First-principles data

VMnGa (I4mm), neutral V vacancy, 27-atom cell, from the pure elements | r2SCAN meta-GGA | ΔE_f: 1.77 eV
Sb4Se3 (R-3m), neutral interstitial Sb, 28-atom supercell, Sb-rich conditions | r2SCAN+rVV10 (remark: doubtful: it includes the strain energy of another functional's geometry) | ΔE_f: 2.41 eV
PdSe6Ta2 (C2/m), neutral Pd-on-Se antisite (site 3 of 3), 27 atoms per supercell, pure elements as reference | r2SCAN+SOC (remark: doubtful: it includes the strain energy of another functional's geometry) | ΔE_f: 1.47 eV
AsSb2Te3Y6 (P-1), neutral Y vacancy (next to 3 Sb and 3 Te), 36 atoms per supercell, pure elements as reference | WC (remark: doubtful: it includes the strain energy of another functional's geometry) | ΔE_f: 2.25 eV
Au3Ag7Sn (P3m1), neutral Sn interstitial, 33-atom cell, from the pure elements | PET-OMat-S (machine-learned potential) (remark: doubtful: the cells may differ in a second way, such as a distortion that only some of them made, so their differences needn't come from the stated change) | ΔE_f: -0.61 eV
C4HfTa4V (R-3m), neutral Ta vacancy (site 1 of 2), 40 atoms per supercell, pure elements as reference | DFT (PBEsol) | ΔE_f: 5.76 eV
ordered Sn0.5Ge2.5C (P1), neutral Sn vacancy, 32 atoms per supercell, pure elements as reference | r2SCAN meta-GGA | ΔE_f: 2.76 eV
W3MoSe7Te (Pm), neutral W vacancy (site 3 of 3), 24-atom cell, from the pure elements | HSE06+D3(BJ) (remark: doubtful: it includes the strain energy of another functional's geometry) | ΔE_f: 5.39 eV
La2PTe (R3m), neutral P vacancy, 28 atoms per supercell, pure elements as reference | PET-OMAD-S (machine-learned potential) | ΔE_f: 2.93 eV
Au3Cu3PdSn5 (Cm), neutral Cu vacancy (next to 1 Au, 1 Cu, 1 Pd and 5 Sn), 36 atoms per supercell, pure elements as reference | DFT (PBEsol) | ΔE_f: 0.41 eV
Cd2HgSe6Zn3 (Cm), neutral Se vacancy (next to 2 Cd and 2 Zn), 36 atoms per supercell, pure elements as reference | HSE06 hybrid DFT | ΔE_f: 2.86 eV
Ag2Br6NaSb (R3), neutral interstitial Ag, 30 atoms per supercell, pure elements as reference | r2SCAN meta-GGA | ΔE_f: 1.69 eV
Ga4Ge3Sr2Zn (P-4m2), neutral Zn-on-Ge antisite (5-fold site), 30 atoms per supercell, pure elements as reference | DFT (PBEsol) (remark: doubtful) | ΔE_f: 0.04 eV
ordered In0.5Al0.5S (Pnma), neutral S vacancy (3-fold site), 32 atoms per supercell, pure elements as reference | MS-PBEl (remark: doubtful: it includes the strain energy of another functional's geometry) | ΔE_f: 3.52 eV
Fe3PtPdNi3 (P4mm), neutral Ni-on-Fe antisite (next to 4 Fe, 4 Ni and 4 Pd), 32-atom cell, from the pure elements | HSE06 hybrid DFT (remark: doubtful: it includes the strain energy of another functional's geometry) | ΔE_f: 0.10 eV
Pd4Sb4Sr3 (Pmmm), neutral Sb-on-Pd antisite (site 2 of 3), 33 atoms per supercell, pure elements as reference | PET-OMat-S (machine-learned potential) | ΔE_f: 1.32 eV